Simulation summary

LDA gives LiFeSe$_{2}$ (I-42d, no. 122) (remark: not the ground state; doubtful: it includes the strain energy of another functional's geometry) a formation enthalpy of -0.37 eV per atom.
SCAN gives Cs$_{2}$SCl$_{2}$Br$_{4}$ (I4/mmm, no. 139) a formation enthalpy of -1.15 eV per atom.
MACE-MPA-0 (machine-learned potential) predicts that Pb$_{4}$HgS$_{4}$Te (I4/m, no. 87) has a formation enthalpy of -0.41 eV per atom.
HSE06 predicts that Y$_{2}$CoIr$_{2}$Rh (C2/m, no. 12) has a formation enthalpy of -0.60 eV per atom.
r2SCAN gives YCo$_{3}$ (R-3m, no. 166) a formation enthalpy of -0.13 eV per atom.
MACE-MPA-0 (machine-learned potential) predicts that PbHg$_{2}$Te$_{3}$ (P-3m1, no. 164) has a formation enthalpy of -0.15 eV per atom.
PBEsol gives Ba$_{2}$Ag$_{4}$Sn$_{2}$SeS$_{5}$Te$_{2}$ (P1, no. 1) a formation enthalpy of -0.69 eV per atom.
SCAN+rVV10 predicts that CdMg$_{2}$ZnS$_{4}$ (P3m1, no. 156) (ordered P3m1 structure with 30% unlike-atom pairs) (remark: doubtful: it includes the strain energy of another functional's geometry) has a formation enthalpy of -1.27 eV per atom.
vdW-DF3-opt1 gives Ta$_{2}$WNbSe$_{8}$ (P-6m2, no. 187) (remark: doubtful: it includes the strain energy of another functional's geometry) a formation enthalpy of -0.76 eV per atom.
rVV10 predicts that Pd2AsTe3 (P-3m1) (remark: doubtful: it includes the strain energy of another functional's geometry) has a formation enthalpy of -0.16 eV per atom.
MACE-MPA-0 (machine-learned potential) gives Pt$_{2}$Ni$_{2}$GeSi (P4mm, no. 99) a formation enthalpy of -0.49 eV per atom.
PBEsol predicts that BaSr3Hf4O12 (Amm2) has a formation enthalpy of -3.48 eV per atom.
WC predicts that Cu3P (Pm-3m) has a formation enthalpy of 0.34 eV per atom. Experiment gives Cu3P (P63cm) a formation enthalpy of -125 kJ/mol.
MACE-MPA-0 (machine-learned potential) gives SnGe$_{3}$S$_{4}$ (Pmmm, no. 47) a formation enthalpy of -0.24 eV per atom.
BLYP gives LaCrC$_{2}$ (Amm2, no. 38) (remark: doubtful: it includes the strain energy of another functional's geometry) a formation enthalpy of -0.21 eV per atom.
PBEsol gives Ag3BrI2 (Imm2) a formation enthalpy of -0.36 eV per atom.
r2SCAN gives Cu$_{2}$Sn (P6$_{3}$/mmc, no. 194) a formation enthalpy of 0.21 eV per atom.
SevenNet-l3i5 (machine-learned potential) gives ZrNbO4 (R-3m) a formation enthalpy of -2.74 eV per atom.
PBEsol gives Cs4Au2PAs (Amm2) a formation enthalpy of -0.48 eV per atom.
r2SCAN-L gives Hf$_{2}$TaMoS$_{8}$ (P3m1, no. 156) (remark: doubtful: it includes the strain energy of another functional's geometry) a formation enthalpy of -1.31 eV per atom.
HSE06 gives LaSr3Pd (I4mm) a formation enthalpy of -0.24 eV per atom.
r2SCAN gives Mg$_{7}$CuO$_{8}$ (R-3m, no. 166) a formation enthalpy of -2.72 eV per atom.
PBEsol gives Sr$_{4}$CdS$_{5}$ (I4/m, no. 87) a formation enthalpy of -1.83 eV per atom.
r2SCAN-L gives HfPt$_{2}$SSe$_{5}$ (P3m1, no. 156) (remark: doubtful: it includes the strain energy of another functional's geometry) a formation enthalpy of -0.76 eV per atom.
PET-OMat-S (machine-learned potential) gives In$_{3}$Al$_{2}$As$_{5}$ (C2/m, no. 12) a formation enthalpy of -0.09 eV per atom.
r2SCAN+rVV10 gives AsTe (Cmcm) (remark: doubtful: two programs disagree under rev-vdW-DF2) a formation enthalpy of 0.19 eV per atom.
HSE06 gives Ta6SiC2 (P-6) (remark: doubtful: it includes the strain energy of another functional's geometry) a formation enthalpy of -0.25 eV per atom.
r2SCAN+rVV10 predicts that Ti$_{2}$CoCu (I4/mmm, no. 139) has a formation enthalpy of -0.08 eV per atom.
r2SCAN+D3(BJ) predicts that Ti$_{2}$PtS$_{6}$ (P-3m1, no. 164) has a formation enthalpy of -1.21 eV per atom.
HSE06 predicts that CoNi$_{2}$Zn (P4mm, no. 99) (remark: doubtful) has a formation enthalpy of -0.13 eV per atom.
MACE-MPA-0 (machine-learned potential) predicts that Co$_{2}$CuPtIr$_{2}$Si$_{6}$ (Pm, no. 6) (remark: doubtful: the cells may differ in a second way, such as a distortion that only some of them made, so their differences needn't come from the stated change) has a formation enthalpy of -0.38 eV per atom.
r2SCAN predicts that InGa$_{2}$NAs$_{2}$ (P3m1, no. 156) has a formation enthalpy of -0.07 eV per atom.